a-InGaZnO₄ (low density, 4.75 g/cc), O atom (bonded to 3 In and 1 Ga; to 2 In and 1 Ga without the defect; 3.36 Å from the defect) at an O vacancy (charge 0; the missing O was bonded to 3 In; nearest metals In at 1.9 Å, In at 2.1 Å, In at 2.4 Å, Ga at 3.3 Å and Ga at 3.6 Å) | r²SCAN (remark: not checked against measurements; a learned potential made the glass; with the core hole its sign may differ) | O 1s binding energy shift in the initial-state approximation, relative to the O mean in the pristine film 0.06 eV | O 1s binding energy shift in the initial-state approximation, relative to the same atom without the defect 0.05 eV
Hf vacancy on the Hf/Si-terminated (110) surface of FeB-type HfSi, surface reconstruction not considered | RPBE + transition-state theory with r2SCAN vibrations (remark: the same calculation in r2SCAN missed its lab check on pure metals' adatoms; another, rearranged cut of this plane is lower; this ideal face wouldn't be stable in equilibrium) | log10 of the surface-defect hopping diffusivity in cm²/s at 300 °C, parallel to [001] -31.5
gaseous GeFI, name: fluoroiodogermylene | CCSD(T)//ωB97X-D3(BJ) | ionization energy without geometry relaxation 9.77 eV
MoF₆ on Mo(111) | rev-vdW-DF2 (remark: this method missed its lab check on binding energies) | harmonic Gibbs free energy of adsorption at 10 Pa and 200 °C -2.23 eV | harmonic Gibbs free energy of adsorption at 10 Pa and 300 °C -2.03 eV | harmonic Gibbs free energy of adsorption at 10 Pa and 400 °C -1.83 eV